DFT results

DFT-r2SCAN gives a Ga atom (bonded to 4 O; 3.30 Å from the defect) at an O vacancy (charge +2; the missing O was bonded to 2 In and 2 Zn; nearest metals Zn at 2.0 Å, In at 2.2 Å, In at 2.5 Å, Zn at 2.6 Å and Ga at 3.1 Å) in amorphous InGaZnO$_{4}$ (remark: such values missed their lab check; a learned potential made the glass; includes a lasting rearrangement of the glass) a ⁷¹Ga quadrupolar coupling constant C_Q of -14.0 MHz and an electric field gradient asymmetry parameter of 0.48.